Calculated properties

La2NiRh3Sn4 (P-4m2) was studied in r²SCAN, where its mean Bader basin volume (La) equals 22.7 Å³, its mean Bader basin volume (Ni) equals 16.8 Å³, its mean Bader basin volume (Rh) equals 22.7 Å³ and its mean Bader basin volume (Sn) equals 21.5 Å³.
Within r²SCAN, Sc4Ag (C2/m) is found to have a mean Bader basin volume (Sc) of 20.6 Å³ and a mean Bader basin volume (Ag) of 33.2 Å³.
Within r²SCAN, Y3AuAl2 (P4/mmm) is found to have a mean Bader basin volume (Y) of 17.0 Å³, a mean Bader basin volume (Au) of 30.0 Å³ and a mean Bader basin volume (Al) of 29.9 Å³.
Within r²SCAN+rVV10, tetragonal Ba<sub>2</sub>CaTe<sub>2</sub> (barium calcium telluride) (P4/mbm) is found to have a mean Bader basin volume (Ba) of 30.3 Å³, a mean Bader basin volume (Ca) of 32.8 Å³ and a mean Bader basin volume (Te) of 48.6 Å³.
monoclinic Rb<sub>3</sub>InBr<sub>6</sub> (rubidium indium bromide) (P2<sub>1</sub>/c) was studied in r²SCAN+rVV10, where its mean Bader basin volume (Rb) equals 29.2 Å³, its mean Bader basin volume (In) equals 15.1 Å³ and its mean Bader basin volume (Br) equals 42.9 Å³.
monoclinic intermetallic La<sub>3</sub>Co<sub>4</sub>Al<sub>2</sub> (C2/m) was studied in r²SCAN, where its mean Bader basin volume (La) equals 24.3 Å³, its mean Bader basin volume (Co) equals 20.5 Å³ and its mean Bader basin volume (Al) equals 14.9 Å³.
Within r²SCAN, cubic intermetallic TaCo<sub>4</sub>Ir (F-43m) is found to have a mean Bader basin volume (Ta) of 12.9 Å³, a mean Bader basin volume (Co) of 10.6 Å³ and a mean Bader basin volume (Ir) of 18.6 Å³.
triclinic Fe(SO<sub>4</sub>)F (iron fluorosulfate) (P-1) was studied in r²SCAN+U, where its mean Bader basin volume (Fe) equals 7.4 Å³, its mean Bader basin volume (S) equals 3.4 Å³, its mean Bader basin volume (O) equals 15.1 Å³ and its mean Bader basin volume (F) equals 14.1 Å³.
tetragonal YRh<sub>2</sub>GeSi (I4mm) was studied in r²SCAN, where its mean Bader basin volume (Y) equals 15.0 Å³, its mean Bader basin volume (Rh) equals 18.9 Å³, its mean Bader basin volume (Ge) equals 17.5 Å³ and its mean Bader basin volume (Si) equals 13.6 Å³.
monoclinic AgBSe<sub>2</sub> (C2/c) was studied in r²SCAN+rVV10, where its mean Bader basin volume (Ag) equals 20.2 Å³, its mean Bader basin volume (B) equals 6.8 Å³ and its mean Bader basin volume (Se) equals 25.8 Å³.
Within r²SCAN, cubic intermetallic YCu<sub>4</sub>In (F-43m) is found to have a mean Bader basin volume (Y) of 14.4 Å³, a mean Bader basin volume (Cu) of 14.4 Å³ and a mean Bader basin volume (In) of 20.6 Å³.
Within r²SCAN, tetragonal Ti<sub>2</sub>NbP<sub>2</sub> (titanium niobium phosphide) (P4/mbm) is found to have a mean Bader basin volume (Ti) of 10.1 Å³, a mean Bader basin volume (Nb) of 16.9 Å³ and a mean Bader basin volume (P) of 18.3 Å³.
monoclinic K<sub>2</sub>MoCl<sub>2</sub>F<sub>4</sub> (C2/m) was studied in r²SCAN+U, where its mean Bader basin volume (K) equals 20.7 Å³, its mean Bader basin volume (Mo) equals 11.0 Å³, its mean Bader basin volume (Cl) equals 34.8 Å³ and its mean Bader basin volume (F) equals 16.6 Å³.
triclinic Rb<sub>2</sub>W<sub>2</sub>O<sub>3</sub>(O<sub>2</sub>)<sub>4</sub>·3H<sub>2</sub>O (P-1) was studied in r²SCAN, where its mean Bader basin volume (Rb) equals 25.8 Å³, its mean Bader basin volume (W) equals 9.1 Å³, its mean Bader basin volume (O) equals 15.2 Å³ and its mean Bader basin volume (H) equals 1.9 Å³.
tetragonal intermetallic Nb<sub>2</sub>MoRh<sub>9</sub> (P4/mmm) was studied in r²SCAN, where its mean Bader basin volume (Nb) equals 12.0 Å³, its mean Bader basin volume (Mo) equals 12.5 Å³ and its mean Bader basin volume (Rh) equals 15.0 Å³.
triclinic C<sub>10</sub>H<sub>7</sub>F<sub>2</sub>N<sub>3</sub>O (P-1) was studied in r²SCAN+rVV10, where its mean Bader basin volume (C) equals 9.2 Å³, its mean Bader basin volume (H) equals 5.7 Å³, its mean Bader basin volume (O) equals 17.3 Å³, its mean Bader basin volume (N) equals 13.9 Å³ and its mean Bader basin volume (F) equals 15.1 Å³.
monoclinic Pd<sub>3</sub>Ag<sub>2</sub>Se<sub>2</sub> (palladium silver selenide) (C2/m) was studied in r²SCAN, where its mean Bader basin volume (Pd) equals 16.4 Å³, its mean Bader basin volume (Ag) equals 17.6 Å³ and its mean Bader basin volume (Se) equals 19.8 Å³.
Within r²SCAN+U+rVV10, CdFeI4 (I-4) is found to have a mean Bader basin volume (Cd) of 22.9 Å³, a mean Bader basin volume (Fe) of 15.9 Å³ and a mean Bader basin volume (I) of 49.0 Å³.
tetragonal YNiSiN (P4/nmm) was studied in r²SCAN, where its mean Bader basin volume (Y) equals 13.6 Å³, its mean Bader basin volume (Ni) equals 13.5 Å³, its mean Bader basin volume (Si) equals 11.2 Å³ and its mean Bader basin volume (N) equals 15.8 Å³.
Within r²SCAN, Am6WO12 (R-3) is found to have a mean Bader basin volume (Am) of 17.8 Å³, a mean Bader basin volume (W) of 9.0 Å³ and a mean Bader basin volume (O) of 13.6 Å³.
Within r²SCAN, orthorhombic LaCuGe<sub>2</sub> (lanthanum copper germanide) (Cmcm) is found to have a mean Bader basin volume (La) of 22.3 Å³, a mean Bader basin volume (Cu) of 14.7 Å³ and a mean Bader basin volume (Ge) of 21.8 Å³.
tetragonal double perovskite Sr2CdWO6 was studied in r²SCAN, where its mean Bader basin volume (Sr) equals 16.7 Å³, its mean Bader basin volume (Cd) equals 13.3 Å³, its mean Bader basin volume (W) equals 8.4 Å³ and its mean Bader basin volume (O) equals 13.5 Å³.
Within r²SCAN+rVV10, orthorhombic C<sub>15</sub>H<sub>11</sub>NS (Cmc2<sub>1</sub>) is found to have a mean Bader basin volume (C) of 11.1 Å³, a mean Bader basin volume (H) of 6.4 Å³, a mean Bader basin volume (N) of 11.4 Å³ and a mean Bader basin volume (S) of 25.3 Å³.
monoclinic Sr<sub>2</sub>InSnN (strontium indium tin nitride) (P2<sub>1</sub>/m) was studied in r²SCAN+rVV10, where its mean Bader basin volume (Sr) equals 20.6 Å³, its mean Bader basin volume (In) equals 27.3 Å³, its mean Bader basin volume (Sn) equals 45.9 Å³ and its mean Bader basin volume (N) equals 21.1 Å³.
Within r²SCAN+rVV10, monoclinic C<sub>14</sub>H<sub>20</sub>N<sub>4</sub>S (P2<sub>1</sub>) is found to have a mean Bader basin volume (C) of 8.9 Å³, a mean Bader basin volume (H) of 6.5 Å³, a mean Bader basin volume (N) of 12.5 Å³ and a mean Bader basin volume (S) of 32.3 Å³.
Within r²SCAN+rVV10, orthorhombic Ba<sub>2</sub>AlAsSe<sub>5</sub> (Pnma) is found to have a mean Bader basin volume (Ba) of 27.5 Å³, a mean Bader basin volume (Al) of 5.8 Å³, a mean Bader basin volume (As) of 21.3 Å³ and a mean Bader basin volume (Se) of 36.3 Å³.
Within r²SCAN, orthorhombic intermetallic Ti<sub>3</sub>IrCu<sub>2</sub> (Cmmm) is found to have a mean Bader basin volume (Ti) of 10.2 Å³, a mean Bader basin volume (Ir) of 22.9 Å³ and a mean Bader basin volume (Cu) of 16.6 Å³.
Within r²SCAN, orthorhombic Y<sub>6</sub>InSi<sub>2</sub> (yttrium indium silicide) (Immm) is found to have a mean Bader basin volume (Y) of 22.2 Å³, a mean Bader basin volume (In) of 45.8 Å³ and a mean Bader basin volume (Si) of 30.6 Å³.
Within r²SCAN, RhGa5 (Cmcm) is found to have a mean Bader basin volume (Rh) of 18.9 Å³ and a mean Bader basin volume (Ga) of 16.8 Å³.
Within r²SCAN+rVV10, Ta2PdS6 (C2/m) is found to have a mean Bader basin volume (Pd) of 17.2 Å³, a mean Bader basin volume (Ta) of 11.7 Å³ and a mean Bader basin volume (S) of 22.5 Å³.
orthorhombic RbBi<sub>3</sub>O<sub>4</sub>Cl<sub>2</sub> (Amm2) was studied in r²SCAN, where its mean Bader basin volume (Rb) equals 23.5 Å³, its mean Bader basin volume (Bi) equals 21.4 Å³, its mean Bader basin volume (O) equals 14.1 Å³ and its mean Bader basin volume (Cl) equals 31.4 Å³.
Within r²SCAN, orthorhombic CaYCuSi<sub>3</sub> (calcium yttrium copper silicide) (Fmmm) is found to have a mean Bader basin volume (Ca) of 13.4 Å³, a mean Bader basin volume (Y) of 16.1 Å³, a mean Bader basin volume (Cu) of 18.4 Å³ and a mean Bader basin volume (Si) of 22.7 Å³.